compound & case & functional & remark & E$_{IS}$ relative to neutral site + NH$_{3}$(g) [eV] & E$_{FS}$ − E(site⁰) − E(NH$_{3}$, gas) [eV] \\
\hline
O vacancy near the interface of SiO$_{2}$-on-Si(001) (structure model 3) & 0.9 Å into the Si from interface 1, total charge 0, reaction: among the atoms of Si-Si + NH3, a step that breaks N-H and forms Si-H & RPBE & one path at one site in one model; not checked against measurements & 0.45 & 0.39 \\